Computed values

La6ZnAlC2 (P4/mmm) / DFT-PBE (remark: doubtful: it includes the strain energy of another functional's geometry) / ΔHf: -0.16 eV/atom
LuEuGa2 (Pbcm) / PBE+U / ΔHf: -0.43 eV/atom
SnMgO2 (P21/m) / SevenNet-l3i5+D3(BJ) (machine-learned potential) / ΔHf: -1.85 eV/atom
EuSnO2Cl2 (P4mm) / DFT-PBEsol / ΔHf: -1.98 eV/atom
Be2Zn3Se2Te3 (R3m) / DFT-r2SCAN / ΔHf: -0.61 eV/atom
ordered Ni2Si0.5Ge0.5 (P-6m2) / RPBE / ΔHf: -0.35 eV/atom
WP2 (P63/mmc) / DFT-PBE / ΔHf: -0.35 eV/atom
CoPtNi2 (P2/m) / r²SCAN+rVV10 (remark: doubtful: it includes the strain energy of another functional's geometry) / ΔHf: -0.05 eV/atom
GeTiSe4 (Cmmm) / SevenNet-0 (machine-learned potential) / ΔHf: -0.52 eV/atom
YNbO4 (I-4m2) / revTPSS (remark: doubtful: it includes the strain energy of another functional's geometry) / ΔHf: -2.93 eV/atom
CoPt2Ni (Cm) / DFT-r2SCAN (remark: doubtful: it includes the strain energy of another functional's geometry) / ΔHf: -0.10 eV/atom
BaSrZr2O6 (Amm2) / DFT-PBE / ΔHf: -3.30 eV/atom
NaSbV2O6 (P4mm) / PBE+U / ΔHf: -2.27 eV/atom
YScInN3 (C2/m) / DFT-PBEsol (remark: doubtful: it includes the strain energy of another functional's geometry) / ΔHf: -1.21 eV/atom
HfTiC (R3m) / PET-MAD-S 1.6 (machine-learned potential) / ΔHf: -0.73 eV/atom
Cr4PtC2P (Ibam) / DFT-PBE / ΔHf: 0.16 eV/atom